DFT results

## Bi4As2Se3 (P-3m1)
r2SCAN+rVV10 results
net spin moment: 0.00 μ_B/atom

## La2CrO6 (C2/c)
r2SCAN results
net spin moment: 0.00 μ_B/atom

## BeHf8Te4 (I-42m)
r2SCAN+rVV10 results
net spin moment: 0.00 μ_B/atom

## Ca6Mg23 (Fm-3m)
BEEF-vdW results
net spin moment: 0.00 μ_B/atom

## Sr5Ta4O15 (P-3m1)
r2SCAN results
net spin moment: 0.00 μ_B/atom

## V5B12 (P6/mmm)
PBEsol results
net spin moment: 0.00 μ_B/atom

## La15Pt7Ge9 (P2_1/m)
r2SCAN results
remark: the magnetic order is undecided
net spin moment: 0.04 μ_B/atom

## BeB31ON31 (R3m)
r2SCAN results
net spin moment: 0.00 μ_B/atom

## CsIn3Ga2O8 (R-3m)
r2SCAN results
net spin moment: 0.00 μ_B/atom

## Au2TiAl (Fm-3m)
r2SCAN results
net spin moment: 0.00 μ_B/atom

## Sr3Al2Ge3O12 (Ia-3d)
HSE06 results
net spin moment: 0.00 μ_B/atom

## NaCu6O8 (Fm-3m)
r2SCAN+U results
net spin moment: 0.20 μ_B/atom

## CsLiMg3(BF4)8 (P-1)
r2SCAN results
net spin moment: 0.00 μ_B/atom

## PdGaOsAsTe2 (P21/c)
r2SCAN+rVV10 results
net spin moment: 0.00 μ_B/atom

## Li5TlO4 (Pmmn)
r2SCAN results
net spin moment: 0.00 μ_B/atom

## CuMgO2 (Cmme)
r2SCAN+U results
net spin moment: 0.00 μ_B/atom

## Y5GaTe4 (R-3m)
r2SCAN+rVV10 results
net spin moment: 0.00 μ_B/atom

## TaMoSe (P4/nmm)
r2SCAN+rVV10 results
net spin moment: 0.00 μ_B/atom

## TlIn6Al8IrO24 (P2/m)
r2SCANh results
net spin moment: 0.00 μ_B/atom

## Fe3CoCu2 (Pmma)
r2SCAN results
remark: the magnetic order is undecided
net spin moment: 0.00 μ_B/atom

## rhombohedral Pb2ScNbO6 (R3)
HSE06 results
net spin moment: 0.00 μ_B/atom

## Na3Ga3WO6(AsO4)2 (P321)
r2SCAN results
net spin moment: 0.00 μ_B/atom

## Ag7MnTiV7O8F32 (P1)
HSEsol results
remark: the magnetic order is undecided
net spin moment: 0.09 μ_B/atom

## Mn2Co8Ir10B (R3m)
r2SCAN results
net spin moment: 0.00 μ_B/atom

## LaAgPoO (P4/nmm)
r2SCAN results
net spin moment: 0.00 μ_B/atom

## Zn3AsTe2 (Pbca)
r2SCAN+rVV10 results
net spin moment: 0.00 μ_B/atom

## RbPd2 (Cmcm)
r2SCAN results
net spin moment: 0.00 μ_B/atom

## ordered Ga0.5Al0.5N (P3m1)
r2SCAN results
net spin moment: 0.00 μ_B/atom

## CsHf2Ge2As2 (I4/mmm)
r2SCAN+rVV10 results
net spin moment: 0.00 μ_B/atom

## NbNiTe2 (Pmna)
r2SCAN+rVV10 results
net spin moment: 0.00 μ_B/atom

## Ag15GaBP15N32 (I-4)
r2SCANh results
net spin moment: 0.00 μ_B/atom

## Rb3In4I7 (R3)
HSE06 results
net spin moment: 0.00 μ_B/atom